Sr2YbI6 in P-31m by r2SCAN+rVV10 => Yb–I nearest-neighbor distance 3.12 Å, Sr–I nearest-neighbor distance 3.26 Å
Sc7PS5 in Cmcm by r²SCAN => Sc–S nearest-neighbor distance 2.49 Å, Sc–P nearest-neighbor distance 2.61 Å
SrLa2Mn2O7 in I4/mmm by r2SCAN+U => Mn–O nearest-neighbor distance 1.95 Å, La–O nearest-neighbor distance 2.36 Å, Sr–O nearest-neighbor distance 2.75 Å
Eu5Sn2As6 in Pbam by r2SCAN+rVV10 => Sn–As nearest-neighbor distance 2.63 Å, Eu–As nearest-neighbor distance 3.02 Å
K2Tm(CO3)(PO4) in P21/m by r²SCAN => C–O nearest-neighbor distance 1.24 Å, P–O nearest-neighbor distance 1.54 Å, Tm–O nearest-neighbor distance 2.19 Å, K–O nearest-neighbor distance 2.58 Å
Ba2Cu2CrF12 in P-1 by r2SCAN+U => Cu–F nearest-neighbor distance 1.85 Å, Cr–F nearest-neighbor distance 1.88 Å, Ba–F nearest-neighbor distance 2.69 Å
BaAu6Ga in R-3m by r²SCAN => Au–Ga nearest-neighbor distance 2.54 Å, Ba–Au nearest-neighbor distance 3.41 Å
Li2Ba2SbAs in P-6m2 by r2SCAN+rVV10 => Li–As nearest-neighbor distance 2.75 Å, Li–Sb nearest-neighbor distance 2.75 Å, Li–Ba nearest-neighbor distance 3.49 Å
HfTiMn2Ir2Al2 in P-4m2 by r²SCAN => Mn–Al nearest-neighbor distance 2.65 Å, Ti–Mn nearest-neighbor distance 2.65 Å, Ir–Al nearest-neighbor distance 2.66 Å, Ti–Ir nearest-neighbor distance 2.66 Å, Hf–Ir nearest-neighbor distance 2.74 Å
Co3Ti3Te2O16 in Cm by r2SCAN+U => Co–O nearest-neighbor distance 1.85 Å, Ti–O nearest-neighbor distance 1.88 Å, Te–O nearest-neighbor distance 1.90 Å
Na4CuTeO6 in C2/c by r2SCAN+U => Te–O nearest-neighbor distance 1.89 Å, Cu–O nearest-neighbor distance 1.98 Å, Na–O nearest-neighbor distance 2.22 Å
Ba6PoO8 in Fm-3m by r²SCAN => Po–O nearest-neighbor distance 2.30 Å, Ba–O nearest-neighbor distance 2.72 Å